Simulation summary

Al(C2H5)2F* on Al-terminated Ni2Al3(10-11)
functional: rev-vdW-DF2
ΔE_ZPE upon adsorption: -0.01 eV
adsorbate net charge from Bader charge analysis: -0.42 e
work function change upon adsorption at one adsorbate per 1.21 nm²: 0.25 eV
upper end of the adsorbate's harmonic vibrational spectrum: 2970 cm-1

Al(C2H5)2Cp adsorbed on Al-terminated D023-ZrAl3(110)
functional: rev-vdW-DF2
remark: some starts fell apart, so it may be short-lived
ΔE_ZPE upon adsorption: -0.02 eV
adsorbate net charge from Bader charge analysis: -0.91 e
work function change upon adsorption at one adsorbate per 2.45 nm²: -0.36 eV
upper end of the adsorbate's harmonic vibrational spectrum: 3150 cm-1

CH3OH* on Al-terminated NiAl(100)
functional: rev-vdW-DF2
ΔE_ZPE upon adsorption: 0.04 eV
adsorbate net charge from Bader charge analysis: -0.18 e
work function change upon adsorption at one adsorbate per 1.0 nm²: -0.70 eV
upper end of the adsorbate's harmonic vibrational spectrum: 3201 cm-1

SiF2 adsorbed on Pt(111)
functional: rev-vdW-DF2
ΔE_ZPE upon adsorption: 0.07 eV
adsorbate net charge from Bader charge analysis: 0.92 e
work function change upon adsorption at one adsorbate per 1.29 nm²: 0.21 eV
upper end of the adsorbate's harmonic vibrational spectrum: 867 cm-1